Computed values

Calculations on W segregated at the fcc Ir Σ5 (310)[001] symmetric tilt GB (solute coverage of 1.07 nm⁻²) with PBEsol (remark: the same calculation in r2SCAN missed its lab check) yield a most negative segregation energy among the sites, from the most stable site in bulk Ir (negative = attractive) of -0.31 eV.

Calculations on N on O's site in amorphous InGaZnO4 (at an O site originally bonded to Ga at 1.89 Å, Zn at 2.02 Å, In at 2.18 Å) with DD-PBE0 (remark: a learned potential made the glass; not checked against measurements, and a related check on crystals missed; a single hole may be bound too weakly; one site in one model) yield an effective correlation energy U_eff of 0.49 eV.